First-principles data

compound & space group & method & total-energy difference E − E_Pa$\bar{3}$ [meV atom⁻¹] \\
\hline
GeO2 & Fm-3m & LAK & 539.9 \\